DFT results

[PBEsol] Al9Mo2Ti [Fmmm]: bulk modulus = 135 GPa
[PBEsol] AlMo2 [Cmcm]: bulk modulus = 212 GPa
[MACE-MPA-0 (machine-learned potential)] YSc3O8 [Cm]: bulk modulus = 168 GPa
[MACE-MPA-0 (machine-learned potential)] Cu3NCl2I [Pm]: bulk modulus = 20 GPa
[PET-OMat-S (machine-learned potential)] InAuYLi [F-43m]: bulk modulus = 73 GPa
[rev-vdW-DF2] SnPdSe4 [C2/m]: bulk modulus = 44 GPa
[PET-OMat-S (machine-learned potential)] VTi2C [P63/mmc]: bulk modulus = 141 GPa
[HSE06] Co3TiB [Pm-3m]: bulk modulus = 252 GPa